When Cr8Ir (I4/mmm) (-3% uniaxial strain along [001]) is calculated with r2SCAN, the average transverse strain is 0.769 %.

We ran SCAN+rVV10 on tetradymite-type Sb2SeTe2 (R-3m) (-1% biaxial strain in the (11-20) plane) and found that its E_strained − E_unstrained is 1.456 meV atom⁻¹ and its mean in-plane stress σ∥ (positive = tensile) is -0.733 GPa.